Calculated properties

vdW-DF-C09 predicts that the (001) surface of rock-salt TiC [Fm-3m] (6.4 Å film) (remark: doubtful: it includes the strain energy of another functional's geometry) has a surface formation energy of 2.3 J m⁻². When TiC (Fm-3m) is measured, the mean surface energy is 1.19 J/m² (polycrystal).